Crystal	Space group	Case	Method	Remark	Result
3C-SiC	No. 216	Se replacing C (Se_C), charge state +1, 1 unpaired electron, free-carrier scattering neglected	PBEsol (partly with r2SCAN force constants) + T-matrix and Boltzmann transport	the same calculation in r2SCAN missed its lab check on dopants that give free carriers; the defect's scattering is probably a little low; leaves out scattering by the defect's spin or reorientation; may not be converged in the phonon mesh; rough, as it's largely extrapolated to long waves	phononic thermal conductivity at 300 K with 1 × 10²¹ defects per cubic centimetre 74.8 W/m-K
ZnInGaO4	R3m	Be on Zn's site, ordered model, neutral, 1e20 defects/cm³, averaged over directions	PBEsol (partly with r2SCAN force constants) + T-matrix and Boltzmann transport	the same calculation in r2SCAN missed its lab check; the real, disordered material conducts heat much less well	lattice thermal conductivity at 300 K with defect scattering from the mass difference only 21.8 W/m-K; lattice thermal conductivity at 300 K with defect scattering from force-constant changes only 21.6 W/m-K
C	Fd-3m	La on C's site, charge +1, no free-carrier scattering, 1e20 defects/cm³	r2SCAN + T-matrix and Boltzmann transport	this method missed its lab check on dopants that give free carriers	κ_L (300 K, boundary MFP 20 nm) 56.9 W/m-K; κ_L (300 K, boundary MFP 100 nm) 137 W/m-K; κ_L (300 K, boundary MFP 1000 nm) 226 W/m-K
wurtzite AlN	-	Er replacing Al (Er_Al), neutral, defect concentration 1 × 10²⁰ cm⁻³	PBEsol (partly with r2SCAN force constants) + T-matrix and Boltzmann transport	the same calculation in r2SCAN missed its lab check	in-plane (⊥ c) lattice thermal conductivity at 300 K 104 W/m-K; lattice thermal conductivity along the c axis at 300 K 108 W/m-K
wurtzite GaN	P63mc	Al on Ga's site, neutral, 1e20 defects/cm³, averaged over directions	HSE06 (partly with r2SCAN force constants) + T-matrix and Boltzmann transport	the same calculation in r2SCAN missed its lab check	κ_L (300 K, boundary MFP 20 nm) 18.7 W/m-K; κ_L (300 K, boundary MFP 100 nm) 45.8 W/m-K; κ_L (300 K, boundary MFP 1000 nm) 99.2 W/m-K
c-Si	-	substitutional Mn (Mn_Si), neutral charge state, spin moment 3 μ_B, defect density 1×10²⁰ cm⁻³	HSE06 (partly with r2SCAN force constants) + T-matrix and Boltzmann transport	the same calculation in r2SCAN missed its lab check; leaves out scattering by the defect's spin or reorientation; rough, as its electronic state depends on the k-points	κ_L (300 K, boundary MFP 20 nm) 12.1 W/m-K; κ_L (300 K, boundary MFP 100 nm) 20.7 W/m-K; κ_L (300 K, boundary MFP 1000 nm) 27.3 W/m-K